First-principles data

[r²SCAN] Co substituting for Si at the asymmetric 61.9° grain boundary (1 -5 5)/(-7 -1 1) (Σ17) in fluorite CoSi2, lowest arrangement found, 1.98 antisite atoms per nm² (remark: not checked against measurements; may depend on the cell's size): mean segregation energy per antisite atom (segregated state minus substitutional state in bulk CoSi2) = -1.45 eV
[r²SCAN+rVV10 + harmonic transition-state theory on rescaled rev-vdW-DF2 geometries and vibrations] inward diffusion of H at the Al-terminated Al3Ta(110) surface, the most weakly bound atom of an adsorbed layer of 10.0 H atoms/nm² (7 per cell), with the others left on the surface, from its most stable site up to 2.15 Å deep to that 2.15 to 5 Å deep, no tunneling (remark: not checked against measurements; a lower route may have been missed): log10 k (k in s⁻¹) at 200 °C = 1.8, log10 k (k in s⁻¹) at 300 °C = 3.9, log10 k (k in s⁻¹) at 400 °C = 5.3